one-shot HSE06 on r²SCAN+rVV10 orbitals and geometries predicts that a free-standing (110) film of 3 cation layers cut from cubic (Fm-3m) ZrO2 (bare, held to its symmetry) (remark: not checked against measurements; keeps its phase only while its symmetry is held; the k-mesh can miss a band edge) has a χ (bulk CBM, two-surface average) of 1.25 eV.

one-shot HSE06 on r²SCAN+rVV10 orbitals and geometries gives a free-standing (110) slab of polar orthorhombic (Pca21) HfO₂ with 8 cation layers (polar axis c, with 3 × (O added as a peroxide) on each face per 36 Å² cell) (remark: not checked against measurements; the k-mesh can miss a band edge) an electron affinity χ referenced to the bulk CBM on the side with the higher vacuum level of 3.19 eV and a χ (bulk CBM, lower-E_vac side) of 2.74 eV.